DFT results

reaction Ru(cymene)(chd)* → Ru(cyclo[CH2CHCHCHCHCH])(cymene)* + H* on Ru(0001) precovered with 7.5 O per nm², 1.59 nm² cell, chd: 1,3-cyclohexadiene, cymene: p-cymene / harmonic transition-state theory on rev-vdW-DF2 (remark: this method missed its lab check on clean surfaces' barriers; any barrier to entering the layer is left out; may be too fast, as any rise to the separated fragments isn't counted) / log10 of the reactive sticking probability at 300 °C, assuming no blocking by the layer 0.0
the gas-phase dissociative ionization e⁻ + ScCp2(SH) → ScCp2⁺ + SH + 2 e⁻ / B2GP-PLYP-D3(BJ)//ωB97X-D3(BJ) (remark: not checked against measurements) / thermochemical threshold E_th(0 K) 9.05 eV
a single Ir adatom on monolayer h-BN / HSE06+D3(BJ)//r2SCAN+rVV10 (remark: the same calculation in r2SCAN+rVV10 missed its lab check on metal adatoms; functionals disagree on its spin) / adatom adsorption energy, E_ads = E(slab+atom) − E(slab) − E(atom) -0.780 eV
gaseous Cr(CO)5(NCMe), name: (acetonitrile)pentacarbonylchromium / ωB97M-V//ωB97X-D3(BJ) (remark: not checked against measurements) / VDE of the anion (dissociated into weakly bound fragments) 2.62 eV
otherwise clean InAs(001)-β2(2×4), reaction CH3* → CH3(g) (desorption of a radical) at a surface In atom at the trench's edge, a neighbouring As bears nothing, 2.96 nm² cell / r2SCAN+rVV10 (remark: not checked against measurements) / desorption energy 1.26 eV
polar orthorhombic (Pca21) ZrO2 with La on 12.5% of the cation sites and Mo on 6.25% of the cation sites, stress-free, one quasi-random Zr26La4Mo2O64 cell, single domain, axis 1 the long one and 3 along the polarization as counted from fluorite / LDA (remark: not checked against measurements; uncertain, as one strain is very soft) / piezoelectric modulus d33 -8.6 pm/V / piezoelectric modulus d31 1.3 pm/V / piezoelectric modulus d32 2.5 pm/V / piezoelectric modulus d15 2.2 pm/V / piezoelectric modulus d24 23.1 pm/V
4H-SiC (P63mc), Be on Si's site next to P on Si's site, 4H polytype, charge -1, on the Si site with 4 C at 1.88 to 1.89 Å and the Si site with 4 C at 1.89 to 1.90 Å / r2SCAN (remark: such values missed their lab check) / C 1s initial-state CLS (binding-energy scale, perfect-crystal reference) of one atom at a distance of 3.2 Å from the defect centre 0.44 eV / Si 2p initial-state CLS (binding-energy scale, perfect-crystal reference) of one atom at a distance of 3.4 Å from the defect centre -0.65 eV / Si 2p initial-state CLS (binding-energy scale, perfect-crystal reference) of one atom at a distance of 3.8 Å from the defect centre -0.64 eV / mean initial-state Si 2p binding energy shift of 2 atoms at 4.0 Å from the defect centre, relative to the pristine crystal -0.67 eV / mean initial-state Si 2p binding energy shift of 2 atoms at 4.4 Å from the defect centre, relative to the pristine crystal -0.64 eV
diamond (carbon), B-N pair (B_C–N_C), charge -1, Cs symmetry, atom: the defect's B, with 1 N and 3 C as neighbours / HSE06 at r2SCAN's lattice / highest single-atom vibrational wavenumber with all other atoms frozen 1033 1/cm
cubic indium oxide, Ga-N pair (Ga_In–N_O), charge +3, spin 1, on the In site with 6 O at a mean 2.19 Å, about C1 symmetry, nucleus: O with 1 Ga at 1.97 Å and 3 In at 2.19 to 2.24 Å, 2.99 Å from the atom with the most spin / HSE06 (remark: the ground state is unsure) / isotropic hyperfine parameter a for ¹⁷O -3.85 MHz / ¹⁷O dipolar hyperfine coupling T (A∥ = a_iso + 2T) -2.32 MHz / eQV_zz/h at the ¹⁷O nucleus -2.29 MHz / EFG asymmetry parameter η 0.74 / Voronoi spin population of the atom 0.026 electrons / integrated s spin density inside the atomic PAW sphere 0.001 electrons
unsupported 8-cation-layer (011) slab cleaved from ferroelectric o-Hf0.5Zr0.5O2 (Pca21), spontaneous polarization along c, Hf and Zr ordered in alternate planes, 1 × (3 O substituted by 2 N) on both faces per 37 Å² / HSE06 on r2SCAN+rVV10 geometries (remark: not checked against measurements; the bare film is only metastable) / Δ(E_vac − E_VBM) relative to the bare film (bulk VBM, mean of the two faces) 0.46 eV
solid Pd(C8H5F3NO)2 (C8H5F3NO has SMILES [O-]C(=Cc1ccccn1)C(F)(F)F), crystalline molecular solid, P-1 symmetry, primitive-cell Z = 2 / PBE0-D4//rev-vdW-DF2 (remark: the same calculation in rev-vdW-DF2 missed its lab check on differences between like compounds) / molar enthalpy of sublimation at T = 298 K 138.4 kJ mol⁻¹
(001)-oriented polar orthorhombic Hf0.5Zr0.5O2 film (space group Pca2_1) between two short-circuited RuAl(110) electrodes, 8 cation planes thick, ordered alloy, CsCl-type RuAl strained to fit the film, abrupt single-domain model, polarization counted from cubic fluorite, with 1/2 O removed for each outermost cation at its top interface, polarized away from the top interface, planes counted from the interface that the polarization points away from / r2SCAN+rVV10 (remark: not checked against measurements) / LDOS at E_F (cation plane 1) 0.10 per eV per cation / LDOS at E_F (cation plane 2) 0.0049 per eV per cation / LDOS at E_F (cation plane 3) 0.00040 per eV per cation / LDOS at E_F (cation plane 4) 3.2e-05 per eV per cation / LDOS at E_F (cation plane 5) 4.2e-05 per eV per cation / LDOS at E_F (cation plane 6) 0.00050 per eV per cation
RuH2 adsorbed on the Al/Ru-terminated RuAl(110) surface / rev-vdW-DF2 (remark: this method missed its lab check; some starts fell apart, so it may be short-lived) / formation energy with respect to solid Ru and gas-phase H2 0.82 eV
Se-site-doped 2H-WSe2 (P63/mmc) with an atomic ratio P/(Se + P) of 2.08% (6.7×10²⁰ cm⁻³), ordered uncharged dopants in a bulk layered crystal, r2SCAN+rVV10-optimized lattice of the undoped material, spin-orbit effects ignored / HSE06 on r2SCAN+rVV10 geometries (remark: this method missed its lab check) / computed ΔE_g (undoped host, same hole density, jellium background) -0.030 eV
zinc-blende ZnS(110) with mixed molecular and dissociated H2S, one per top Zn, one third as SH and H, Zn atom (in C2H5Zn; bonded to C, and to 3 S of the surface) of the adsorbed product of the step S-H* + ZnEt2 → S-ZnEt* + C2H6, coverage 0.82 × 10¹⁴ cm⁻² / r2SCAN ΔSCF on r2SCAN+rVV10 geometries (remark: not checked against measurements; the surface is metastable, as it has a lower form; the product may have lower forms) / ΔBE of Zn 2p3/2 vs. 2-fold C-coordinated Zn in gas-phase Zn(C2H5)2 -2.51 eV / initial-state part of the Zn 2p3/2 shift (relative to Zn bonded to 2 C in gaseous ZnEt2) -0.78 eV / final-state (screening) part of the Zn 2p3/2 shift (relative to Zn bonded to 2 C in gaseous ZnEt2) -1.73 eV
gas-phase reaction Ta(CH3)3(OH)Cl + H2O → Ta(CH3)3(OH)2 + HCl / PW6B95-D3(BJ)//ωB97X-D3(BJ) (remark: the same calculation in ωB97M-V missed its lab check on transition metals' reaction enthalpies) / ΔH of reaction at 298 K 20.5 kJ mol⁻¹
2H-aluminum nitride, B-vacancy pair (B_Al–V_Al), charge -1, spin 1, about C1 symmetry, nucleus: Al with 4 N at 1.87 to 1.93 Å, 4.72 Å from the atom with the most spin / r2SCAN on HSE06 geometries (remark: the isotropic part lacks core polarization) / ²⁷Al isotropic hyperfine coupling constant -13.1 MHz / ²⁷Al anisotropic hyperfine constant b (A∥ = a + 2b) 0.37 MHz
glassy MgSiO3, reaction Mg-O + NH3 → Mg-NH2 + H-O of one molecule with one Mg-O bond, representative site with a 1.96 Å Mg–O bond, target Mg bound to 4 O, leaving O bound to 1 Si and 3 Mg inclined at 90°, 95° and 156° to the bond, initial state with the molecule adjacent / r2SCAN+rVV10 (remark: a learned potential made the glass; other bonds change too) / net charge on the attacked Mg by Bader partitioning 1.70 e / Bader charge on the leaving O atom -1.60 e / net atomic charge of the molecule's N from Bader analysis -1.46 e / Bader charge q(H) of the transferred atom 0.47 e
N_O near the a-SiO2/a-InGaZnO4 interface (model 2), 3.5 Å deep in a-InGaZnO4, measured from interface 2 / HISS (remark: one site in one model; includes a wider rearrangement of the stack; the same calculation in HSE06 missed its lab check) / E_t − E_v (+3/0), a-InGaZnO4 1.91 eV
individual Ag adatom on W(110) at +3% (tensile) in-plane biaxial strain / PBEsol (remark: not checked against measurements) / hopping barrier along the easiest diffusion direction 0.233 eV
Ge(100)-(2×1), with one H on each dimer atom, band of the antisymmetric N-C stretch of CH3 bonded to N (3 modes per cell) at the reacting site after the step Ge-H* + Hf(NMe2)4 → Ge-Hf(NMe2)3* + HNMe2, 1.3 nm² cell / PBEsol (remark: not checked against measurements; the product may have lower forms; rough, from few k-points) / infrared intensity per cell, sum of the two in-plane polarizations 98 km/mol
aqueous-phase reaction of HF plus H3O⁺ with the zirconium silicate model cluster ZrF3–OSi(OH)3 that breaks the Zr–O bond, with 3 extra waters treated explicitly, 1 mol L⁻¹ preassembled etchant, metal first coordinates the incoming group / PBE0-D3(BJ)/SMD//B3LYP-D4 (remark: this method missed its lab check; includes the metal's uptake of water; the metal may hold too few waters; forms with a further bridge, which can be much lower, were left out) / ΔG(separated reactants → reactant complex) at 25 °C -39.5 kJ mol⁻¹ / free energy of the Zr–F bond-forming transition state TS1 relative to the isolated reactants at 25 °C -2.1 kJ mol⁻¹ / ΔG(INT1) at 25 °C relative to separated reactants (scissile bond intact, incoming non-water ligand coordinated to the metal) -2.0 kJ mol⁻¹ / Gibbs energy of the 2nd intermediate with respect to the infinitely separated reactants at 25 °C (bond retained, new group other than water coordinated to the metal) -54.0 kJ mol⁻¹ / Gibbs free energy of TS3 (H transfer) relative to the separated reactants at 25 °C -46.8 kJ mol⁻¹ / G(INT3) − G(separated reactants) at 25 °C with the bond intact and a new non-water group bound to the metal -50.6 kJ mol⁻¹
wurtzite ZnO(0001) slab between two CoAl(110) contacts held at equal potential, 8 cation planes thick, CsCl-type CoAl strained to fit the film, single domain / RPBE on r2SCAN+rVV10 geometries (remark: not checked against measurements; an interface reacted; carriers spilled into the film in r2SCAN+rVV10, so barriers and fields reflect a pinned band edge, not the interface) / out-of-plane E-field in the film (negative if depolarizing) 5.9 MV/cm
HfF4(100), ligand transfer F* + SiCl4 → Cl* + SiFCl3, which hands Cl to a top Hf atom (originally bonded to 6 F; already with 2 Cl in place of as many F), 1.52 nm² cell / transition-state theory on HSE06-D3(BJ)//r2SCAN+rVV10 (remark: r2SCAN+rVV10 missed its lab check on barriers) / log10 of the rate in s⁻¹ at which a free site reacts over the barrier with the gas at 1 Torr, 150 °C -12.3 / log10 of the rate in s⁻¹ at which a free site reacts over the barrier with the gas at 1 Torr, 250 °C -9.9 / log10 of the rate in s⁻¹ at which a free site reacts over the barrier with the gas at 1 Torr, 350 °C -8.3 / log10 of the rate coefficient in s⁻¹ for crossing the activation barrier from the adsorbed state, 150 °C -5.9 / log10 of the rate coefficient in s⁻¹ for crossing the activation barrier from the adsorbed state, 250 °C -2.7 / log10 of the rate coefficient in s⁻¹ for crossing the activation barrier from the adsorbed state, 350 °C -0.6